Calculated properties

BaNiZnAs2 [I-4m2] / PBEsol / DOS within ~0.2 eV of EF: 0.584 states/eV per atom / polycrystalline shear modulus in the Voigt-Reuss-Hill approximation: 26.82 GPa / VRH Young's modulus: 70.77 GPa / elastic stiffness coefficient c11: 122.7 GPa / elastic stiffness coefficient c12: 34.12 GPa / elastic stiffness coefficient c13: 55.44 GPa
ordered Mg0.4Hg0.2Zn0.4S [R3m] / r²SCAN / conduction-band effective mass: 0.21 mₑ
In6PSb5 [C222], under 0.5 GPa / r²SCAN / atomic volume: 33.1 Å3/atom
delta′-NbN, under 10 GPa / PET-OMAD-S (machine-learned potential) (remark: without LO-TO splitting) / highest Γ-point phonon frequency: 696 1/cm